First-principles data

## Sr$_{4}$PBiO [I4mm]
MGGAC results
remark: doubtful
reciprocal of the direction-averaged inverse hole effective mass: 0.441 mₑ

## Al2GeTe [I-42d]
r2SCAN results
reciprocal of the direction-averaged inverse hole effective mass: 0.233 mₑ

## Ca$_{2}$PtH$_{4}$ [I4/mmm]
mBEEF results
remark: doubtful: the gap is so narrow that the bands may be inverted
reciprocal of the direction-averaged inverse hole effective mass: 0.296 mₑ

## ordered InTe$_{0.5}$Se$_{0.5}$ [R3m]
r2SCAN+rVV10 results
reciprocal of the direction-averaged inverse hole effective mass: 0.152 mₑ

## MgScAlHfN4 [P2/m]
HSE06 results
reciprocal of the direction-averaged inverse hole effective mass: 0.591 mₑ
E$_{mix}$ (ref. MgSc$_{2}$HfN$_{4}$ and MgAl$_{2}$HfN$_{4}$, both P2/m): 72.00 meV atom⁻¹

## Pb$_{4}$Cd$_{2}$S$_{3}$Se$_{3}$ [C2/m]
GLLB-SC results
reciprocal of the direction-averaged inverse hole effective mass: 0.293 mₑ

## LaMoN$_{3}$ [Pmc2$_{1}$]
PBEsol results
remark: doubtful: it relaxed to a cell whose proportions differ from the given one's by over 8%
reciprocal of the direction-averaged inverse hole effective mass: 0.860 mₑ
highest Γ-point phonon frequency of the simulation cell: 913.2 cm^-1

## LiNbRhGa [F$\bar{4}$3m]
r2SCAN results
reciprocal of the direction-averaged inverse hole effective mass: 0.270 mₑ

## GaSbSe$_{4}$ [P$\bar{4}$2c]
r2SCAN results
reciprocal of the direction-averaged inverse hole effective mass: 0.640 mₑ

## SnGeSiO$_{6}$ [P312]
HSE06 results
remark: doubtful
reciprocal of the direction-averaged inverse hole effective mass: 2.058 mₑ

## LaBiO2I2 [P4mm]
r2SCAN+D3(BJ) results
reciprocal of the direction-averaged inverse hole effective mass: 0.723 mₑ

## CdZn$_{5}$SSe$_{5}$ [Pm]
r2SCAN+D4 results
reciprocal of the direction-averaged inverse hole effective mass: 0.325 mₑ

## NaLi$_{2}$VO$_{4}$ [I$\bar{4}$2m]
LDA+U results
remark: doubtful
reciprocal of the direction-averaged inverse hole effective mass: 3.140 mₑ

## Cd2BeZnS2Se2 [Pm]
LDA results
reciprocal of the direction-averaged inverse hole effective mass: 0.330 mₑ

## Mg$_{3}$CdZn$_{2}$Se$_{6}$ [P3m1]
WC results
reciprocal of the direction-averaged inverse hole effective mass: 0.432 mₑ

## ordered Ge$_{0.2}$Si$_{0.8}$C [I$\bar{4}$]
PBEsol results
reciprocal of the direction-averaged inverse hole effective mass: 0.468 mₑ
Voigt–Reuss–Hill shear modulus: 179.4 GPa
VRH Young's modulus: 420.7 GPa
elastic stiffness constant C$_{11}$: 416.5 GPa
elastic stiffness constant C$_{12}$: 92.80 GPa

## Cu$_{2}$ZnSiS$_{2}$Se$_{2}$ [Fmm2]
OFR2 results
reciprocal of the direction-averaged inverse hole effective mass: 0.416 mₑ

## Ga$_{2}$SiTe [I$\bar{4}$2d]
TM results
reciprocal of the direction-averaged inverse hole effective mass: 0.170 mₑ

## B$_{3}$N$_{2}$As [C222]
HLE17 results
reciprocal of the direction-averaged inverse hole effective mass: 0.420 mₑ

## SrCaHgP2 [Cmc21]
EV93 results
reciprocal of the direction-averaged inverse hole effective mass: 0.279 mₑ

## LiScSnPbO6 [R3]
MGGAC results
remark: doubtful
reciprocal of the direction-averaged inverse hole effective mass: 2.576 mₑ

## CaAg2Se2 [P-3m1]
vdW-DF2 results
reciprocal of the direction-averaged inverse hole effective mass: 0.205 mₑ
Voigt–Reuss–Hill shear modulus: 17.90 GPa
VRH Young's modulus: 47.30 GPa
elastic stiffness constant C$_{11}$: 68.09 GPa
elastic stiffness constant C$_{12}$: 33.13 GPa

## LaTlS$_{2}$ [R$\bar{3}$m]
TPSS results
reciprocal of the direction-averaged inverse hole effective mass: 0.425 mₑ

## Hf$_{3}$S$_{5}$Te [R3]
MN12-L results
reciprocal of the direction-averaged inverse hole effective mass: 0.476 mₑ

## CaCdAl$_{8}$O$_{14}$ [C2]
HSE06 results
remark: doubtful
reciprocal of the direction-averaged inverse hole effective mass: 1.549 mₑ

## ordered AlP$_{0.4}$As$_{0.6}$ [C2]
PBEsol results
reciprocal of the direction-averaged inverse hole effective mass: 0.281 mₑ
Voigt–Reuss–Hill shear modulus: 41.93 GPa
VRH Young's modulus: 106.7 GPa
Poisson's ratio from the Hill-averaged bulk and shear moduli: 0.272
Vickers hardness (empirical model): 6.331 GPa

## Ag$_{3}$NbSeTe$_{3}$ [R3m]
HLE17 results
reciprocal of the direction-averaged inverse hole effective mass: 0.467 mₑ

## BeZnTeS [Cm]
r2SCAN results
remark: doubtful
reciprocal of the direction-averaged inverse hole effective mass: 0.342 mₑ

## ZnGaAlSO$_{3}$ [P1]
r2SCAN results
remark: doubtful
reciprocal of the direction-averaged inverse hole effective mass: 1.808 mₑ

## Cu$_{2}$ZnHfS$_{4}$ [I$\bar{4}$2m]
LDA results
remark: doubtful
reciprocal of the direction-averaged inverse hole effective mass: 1.784 mₑ

## Cs$_{2}$SrMnI$_{2}$Br$_{4}$ [I4/mmm]
r2SCAN results
reciprocal of the direction-averaged inverse hole effective mass: 0.897 mₑ
highest Γ-point phonon frequency of the simulation cell: 162.8 cm^-1
maximum site-projected spin moment: 4.601 μB

## Zr3Si4C7 [R3m]
r2SCAN results
reciprocal of the direction-averaged inverse hole effective mass: 1.682 mₑ